* Cu₂O(100) with a bridging OH density of 5.6 nm⁻², as a model of the native oxide on Cu, reaction O-H* + HfCl4 → O-HfCl3* + HCl, cell footprint 1.43 nm², gas pressure set to 10 Pa: transition-state theory on HSE06-D3(BJ)//r2SCAN+rVV10 (remark: r2SCAN+rVV10 missed its lab check on sticking probabilities; with estimated vibrations) log10 of the net rate per site in s⁻¹, ignoring competing reactions (150 °C) 2.1, log10 of the net rate per site in s⁻¹, ignoring competing reactions (250 °C) 3.9, log10 of the net rate per site in s⁻¹, ignoring competing reactions (350 °C) 4.1, log10 of the net rate per site in s⁻¹, ignoring competing reactions (450 °C) 4.0
* clean (110) facet of Mo, reaction Mo(C6H6)2 → C12H11Mo* + H* (by C-H scission) at a full inhibitor layer of (dimethylamino)trimethylsilane (bound by SiMe3(NMe2) → SiC5H14N* + ½ H2; 2.0 per nm²), cell footprint 1.54 nm², gas pressure set to 10 Pa: transition-state theory on optB88-vdW//r2SCAN+rVV10 (remark: not checked against measurements; a structure isn't fully relaxed; an unconfirmed saddle; assumes that the H is carried off; the inhibitors move aside, over an unknown barrier; with estimated vibrations) log10 of the net rate per site in s⁻¹, ignoring competing reactions (150 °C) -4.3, log10 of the net rate per site in s⁻¹, ignoring competing reactions (250 °C) -3.6, log10 of the net rate per site in s⁻¹, ignoring competing reactions (350 °C) -3.1
* β-Si3N4(0001) with 6.0 OH and 6.0 NH per nm², reaction O-H* + HfCp(OMe)3 → O-Hf(OMe)3* + CpH (HfCp(OMe)3 = (cyclopentadienyl)trimethoxohafnium), 1.50 nm² cell, gas at 10 Pa: transition-state theory on ωB97M-V//r2SCAN+rVV10 (remark: r2SCAN+rVV10 missed its lab check on sticking probabilities; a higher saddle may lie on the way; the slab has a lower form; with estimated vibrations) log10 of the net rate per site in s⁻¹, ignoring competing reactions (150 °C) -3.8, log10 of the net rate per site in s⁻¹, ignoring competing reactions (250 °C) -4.0, log10 of the net rate per site in s⁻¹, ignoring competing reactions (350 °C) -4.2, log10 of the net rate per site in s⁻¹, ignoring competing reactions (450 °C) -4.2
* bare Cu(111), reaction HfCp(NMe2)3 → C11H22HfN3* + H* (by C-H scission; HfCp(NMe2)3 = (cyclopentadienyl)tris(dimethylamido)hafnium) at a full inhibitor layer of hexafluoroacetylacetone (enol) (bound by Hhfac → C5HO2F6* + ½ H2; 2.7 per nm²), less one molecule per cell,, 1.48 nm² cell, gas at 10 Pa: transition-state theory on rev-vdW-DF2//r2SCAN+rVV10 (remark: not checked against measurements; a product has no bond to the surface, and might desorb; an unconfirmed saddle; assumes that the H is carried off; the inhibitors move aside, over an unknown barrier; with estimated vibrations) log10 of the net rate per site in s⁻¹, ignoring competing reactions (150 °C) 2.3, log10 of the net rate per site in s⁻¹, ignoring competing reactions (250 °C) 1.3, log10 of the net rate per site in s⁻¹, ignoring competing reactions (350 °C) 0.7
* methylated amorphous SiO2 (a model of SiOCH), with 2.8 Si-CH3 and 1.4 OH per nm², reaction PhSH → SPh* + H* (by S-H scission, opening one of the surface's Si-O bonds; PhSH = benzenethiol), 1.45 nm² cell, gas at 10 Pa: transition-state theory on r2SCAN+rVV10 (remark: this method missed its lab check on sticking probabilities; one patch of a glass that a learned potential made; the saddle may be that of another motion; the slab may have a lower form; with estimated vibrations) log10 of the net rate per site in s⁻¹, ignoring competing reactions (150 °C) -19.1, log10 of the net rate per site in s⁻¹, ignoring competing reactions (250 °C) -15.6, log10 of the net rate per site in s⁻¹, ignoring competing reactions (350 °C) -13.3, log10 of the net rate per site in s⁻¹, ignoring competing reactions (450 °C) -11.6
* bare Co(0001), reaction MoO2Cl2 → MoOCl2* + O* at a full inhibitor layer of acetylacetone (enol) (bound by Hacac → C5H7O2* + ½ H2; 2.7 per nm²), less one molecule per cell,, 1.47 nm² cell, gas at 10 Pa: transition-state theory on r2SCAN+rVV10 (remark: not checked against measurements; from a constrained structure, not a true saddle; the product can fall back, so it assumes a further step that takes 1 s; with estimated vibrations) log10 of the net rate per site in s⁻¹, ignoring competing reactions (250 °C) -4.3, log10 of the net rate per site in s⁻¹, ignoring competing reactions (400 °C) -3.4, log10 of the net rate per site in s⁻¹, ignoring competing reactions (550 °C) -2.8
* bare TiN(100), reaction BuCHCH2 → C6H11* + H* (by C-H scission, with the H going to the surface's N; BuCHCH2 = 1-hexene), 1.16 nm² cell, gas at 10 Pa: transition-state theory on rev-vdW-DF2//r2SCAN+rVV10 (remark: this method missed its lab check on sticking probabilities; crowded by its periodic images; the product can fall back, so it assumes a further step that takes 1 s; with estimated vibrations) log10 of the net rate per site in s⁻¹, ignoring competing reactions (150 °C) -16.4, log10 of the net rate per site in s⁻¹, ignoring competing reactions (250 °C) -16.0, log10 of the net rate per site in s⁻¹, ignoring competing reactions (350 °C) -15.6, log10 of the net rate per site in s⁻¹, ignoring competing reactions (450 °C) -15.3
* a-Al₂O₃ with an OH site density of 7.2 sites/nm², reaction O-H* + Si3H8 → O-SiH2(SiH3)* + SiH4, cell footprint 1.11 nm², gas pressure set to 10 Pa: transition-state theory on rev-vdW-DF2//r2SCAN+rVV10 (remark: this method missed its lab check on sticking probabilities; a higher saddle may lie on the way; includes a surface proton's move; one patch of a glass that a learned potential made; other bonds change too; the slab has a lower form; with estimated vibrations) log10 of the net rate per site in s⁻¹, ignoring competing reactions (150 °C) -6.3, log10 of the net rate per site in s⁻¹, ignoring competing reactions (250 °C) -5.4, log10 of the net rate per site in s⁻¹, ignoring competing reactions (350 °C) -4.8, log10 of the net rate per site in s⁻¹, ignoring competing reactions (450 °C) -4.3
* clean (110) facet of W, reaction MeSO3H → O3SMe* + H* (by O-H scission; MeSO3H = methanesulfonic acid), cell footprint 1.13 nm², gas pressure set to 10 Pa: transition-state theory on r2SCAN+rVV10 (remark: this method missed its lab check on sticking probabilities; a lower, reacted state exists; an upper limit; no saddle was found) log10 of the net rate per site in s⁻¹, ignoring competing reactions (150 °C) 4.4, log10 of the net rate per site in s⁻¹, ignoring competing reactions (250 °C) 4.4, log10 of the net rate per site in s⁻¹, ignoring competing reactions (350 °C) 4.3, log10 of the net rate per site in s⁻¹, ignoring competing reactions (450 °C) 4.3
* clean (0001) facet of Ru, reaction [C3H8N]* + HfCl4 → Cl* + [C3H8N]HfCl3* at a full inhibitor layer of trimethylamine (bound by NMe3 → C3H8N* + ½ H2; 3.2 per nm²), cell footprint 1.57 nm², gas pressure set to 10 Pa: transition-state theory on r2SCAN+rVV10 (remark: not checked against measurements; from a constrained structure, not a true saddle; the product can fall back, so it assumes a further step that takes 1 s; the top may be a constrained point on the way into the layer; with estimated vibrations) log10 of the net rate per site in s⁻¹, ignoring competing reactions (150 °C) 1.7, log10 of the net rate per site in s⁻¹, ignoring competing reactions (250 °C) -0.1, log10 of the net rate per site in s⁻¹, ignoring competing reactions (350 °C) -2.2
* a-HfO₂ with an OH site density of 6.7 sites/nm², reaction O-H* + MoCl5 → O-MoCl4* + HCl, cell footprint 1.19 nm², gas pressure set to 10 Pa: transition-state theory on rev-vdW-DF2//r2SCAN+rVV10 (remark: this method missed its lab check on sticking probabilities; includes a rearrangement of the surface; one patch of a glass that a learned potential made; other bonds change too; the saddle may be that of another motion; with estimated vibrations) log10 of the net rate per site in s⁻¹, ignoring competing reactions (150 °C) 2.8, log10 of the net rate per site in s⁻¹, ignoring competing reactions (250 °C) 4.0, log10 of the net rate per site in s⁻¹, ignoring competing reactions (350 °C) 4.1, log10 of the net rate per site in s⁻¹, ignoring competing reactions (450 °C) 4.1
* amorphous MoO3 with 4.1 OH per nm² (a model of molybdenum's native oxide), reaction MoCl5 → MoCl4* + Cl* at a full inhibitor layer of butanethiol (bound by BuSH + OH* → C4H9S* + H2O; 4.1 per nm²), 1.46 nm² cell, gas at 10 Pa: transition-state theory on optB88-vdW//r2SCAN+rVV10 (remark: not checked against measurements; a product has no bond to the surface, and might desorb; a surface atom is drawn up, over an unknown barrier; includes a rearrangement of the surface; may be too low, as electrons probably enter the slab's coarsely sampled conduction band; no saddle was found; one patch of a glass that a learned potential made; other bonds change too; the product can fall back, so it assumes a further step that takes 1 s; the products lie above the transition state; with estimated vibrations) log10 of the net rate per site in s⁻¹, ignoring competing reactions (250 °C) -6.1, log10 of the net rate per site in s⁻¹, ignoring competing reactions (400 °C) -7.8, log10 of the net rate per site in s⁻¹, ignoring competing reactions (550 °C) -8.8
* 2×1-reconstructed Si(100) with both atoms of each dimer terminated by one H apiece, reaction Hf(NEtMe)4 → Hf(NEtMe)3* + NEtMe* (opening one of the surface's Si-Si bonds; Hf(NEtMe)4 = tetrakis(ethylmethylamido)hafnium), cell footprint 1.18 nm², gas pressure set to 10 Pa: transition-state theory on HSE06-D3(BJ)//r2SCAN+rVV10 (remark: r2SCAN+rVV10 missed its lab check on sticking probabilities; crowded by its periodic images; the product can fall back, so it assumes a further step that takes 1 s; with estimated vibrations) log10 of the net rate per site in s⁻¹, ignoring competing reactions (150 °C) -11.2, log10 of the net rate per site in s⁻¹, ignoring competing reactions (250 °C) -12.1, log10 of the net rate per site in s⁻¹, ignoring competing reactions (350 °C) -12.7, log10 of the net rate per site in s⁻¹, ignoring competing reactions (450 °C) -13.2
* amorphous TiO₂ surface of 4.1 OH/nm² carrying the O-MoO₂Cl* product of the MoO₂Cl₂ step O-H* + MoO₂Cl₂ → O-MoO₂Cl* + HCl, reaction MoO2Cl* + H2 → MoHO2* + HCl, cell footprint 1.46 nm², gas pressure set to 10 Pa: transition-state theory on r2SCAN+rVV10 (remark: not checked against measurements; one patch of a glass that a learned potential made; the precursor's own reaction is doubtful) log10 of the net rate per site in s⁻¹, ignoring competing reactions (150 °C) -12.6, log10 of the net rate per site in s⁻¹, ignoring competing reactions (250 °C) -9.7, log10 of the net rate per site in s⁻¹, ignoring competing reactions (350 °C) -7.8, log10 of the net rate per site in s⁻¹, ignoring competing reactions (450 °C) -6.4
* Ge(100)-(2×1), with one H on each dimer atom, reaction Ge-H* + GeH4 → Ge-GeH3* + H2, 1.28 nm² cell, gas at 10 Pa: transition-state theory on rev-vdW-DF2//r2SCAN+rVV10 (remark: this method missed its lab check on sticking probabilities; other bonds change too) log10 of the net rate per site in s⁻¹, ignoring competing reactions (150 °C) -14.6, log10 of the net rate per site in s⁻¹, ignoring competing reactions (250 °C) -11.4, log10 of the net rate per site in s⁻¹, ignoring competing reactions (350 °C) -9.2, log10 of the net rate per site in s⁻¹, ignoring competing reactions (450 °C) -7.6
* amorphous Si2N2O with 1.7 NH2, 3.4 OH and 3.4 NH per nm², reaction O-H* + MoOCl4 → O-MoCl4(OH)*, 1.18 nm² cell, gas at 10 Pa: transition-state theory on r2SCAN+rVV10 (remark: this method missed its lab check on sticking probabilities; a higher saddle may lie on the way; its edge-sharing tetrahedra may be unusually reactive; one patch of a glass that a learned potential made; the product can fall back, so it assumes a further step that takes 1 s; the product is barely a minimum; the slab has a lower form; with estimated vibrations) log10 of the net rate per site in s⁻¹, ignoring competing reactions (150 °C) -9.9, log10 of the net rate per site in s⁻¹, ignoring competing reactions (250 °C) -10.8, log10 of the net rate per site in s⁻¹, ignoring competing reactions (350 °C) -11.4, log10 of the net rate per site in s⁻¹, ignoring competing reactions (450 °C) -11.8